Calculated properties

At the MACE-MPA-0 (machine-learned potential) level, TiTaVNbO8 (Pmm2) shows a maximum phonon frequency at Γ (simulation cell) of 809.4 1/cm.
According to MACE-MPA-0 (machine-learned potential), TiVS4 (I41md) has a maximum phonon frequency at Γ (simulation cell) of 362.9 1/cm.